Simulation summary

[r2SCAN meta-GGA] Cs4Al2O4(O2) [P-1], (20-1)-oriented surface: γ_surf = 0.45 J/m^2
[r2SCAN meta-GGA] Sc4Mo5C9 [P-6m2]: lowest principal value of ρe-ph at 300 K from the r2SCAN functional = 73.30 micro-ohm cm, ratio of the largest to the smallest principal resistivity calculated with r2SCAN = 4.10, phonon-limited resistivity at 77 K from the Ziman formula (r2SCAN) = 11.13 micro-ohm cm, r2SCAN phonon-limited TCR at 300 K = 0.426 % per K, Drude relaxation time at 300 K (r2SCAN) = 3.3 fs, Drude plasma frequency calculated with r2SCAN = 3.87 eV
[r2SCAN+U] CrRhF6 [R32]: bulk modulus K = 57 GPa
[r2SCAN+rVV10] LiCuIn2Te4 [I-4]: density ρ = 5.41 g/cm³, formation energy with respect to competing phases = 6 meV per atom, crystal binding energy relative to isolated atoms = 3.17 eV per atom